DFT-PBEsol gives a (10-11) film of V7Co6 (about 8 Å thick, with Ni for the outermost Co) (remark: doubtful: the cells may differ in a second way, such as a distortion that only some of them made, so their differences needn't come from the stated change) a D(E) averaged from about 0.2 eV below to about 0.2 eV above E$_F$ of 1.369 states/eV per atom, a spin polarisation of the electronic states near the Fermi level of -6.56 % and a highest spin moment of any atom of 1.145 μ_B.
r2SCAN+rVV10 gives a (11$\bar{2}$0) slab of α-Ga$_2$O$_3$ (7.5 Å film) a surface formation energy of 1.91 J m-2.